Formula, System, Functional, Remark, Result
4H-silicon carbide, "Si-on-C antisite defect adjacent to a missing C atom, 4H polytype, charge -1, C1 symmetry, local vibrational mode: the 2nd highest of 2, in a phonon gap", r2SCAN, -, KE(defect Si)/KE(mode) 0.43; proportion of the vibrational mode's kinetic energy localised on one silicon atom 2.17 Å from the defect's silicon 0.24; proportion of the vibrational mode's kinetic energy localised on one silicon atom 2.20 Å from the defect's silicon 0.19; proportion of the vibrational mode's kinetic energy localised on one silicon atom 2.16 Å from the defect's silicon 0.02; angle between the c axis and the displacement of the defect Si atom 81 °
gallium nitride, "Zn on the Ga site adjacent to a F interstitial, charge -1, Cs symmetry, local vibrational mode: the 2nd highest of 6, mostly of atoms other than the defect's F", r2SCAN, may lie within the host's longitudinal optical band, fraction of the mode's kinetic energy on an N atom 2.48 Å from the defect's F (larger fraction of 2 such atoms) 0.32; KE(N)/KE(mode) for N at 2.48 Å from defect F (lower ratio of 2 such atoms) 0.17; fraction of the mode's kinetic energy on an N atom 2.40 Å from the defect's F (larger fraction of 2 such atoms) 0.12; KE(N)/KE(mode) for N at 2.40 Å from defect F (lower ratio of 2 such atoms) 0.10; mode kinetic energy fraction on N at 2.70 Å from the defect's F 0.02